Crystal, Space group, System, Method, Remark, Result
TeSe2, -, "S substituting for Se in a sheet, 1 in 24", DFT-HSE06, -, calculated maximum gap around the Fermi energy 2.130 eV; calculated electronic gap between occupied and empty levels 2.130 eV
W2Ga2Al7, C2/m, -, PET-OMat-S (machine-learned potential), without LO-TO splitting, highest phonon wavenumber at q = 0 (without LO–TO splitting) 361 cm-1
Pb3S2Se, P4/mmm, "v_Se^{0}, 24-site supercell, all Δμ = 0 relative to the elemental phases", PET-OMAD-S (machine-learned potential), -, E_f 1.82 eV
infinite-layer LaNiO2, -, "Ce_La, 1 out of 8", optB86b-vdW+SOC, -, electronic DOS in a window of about ±0.4 eV centered on the Fermi energy 0.490 states/eV per atom; largest local magnetic moment (spin contribution) 0.472 μB; magnitude of the largest atomic orbital magnetic moment 0.123 μB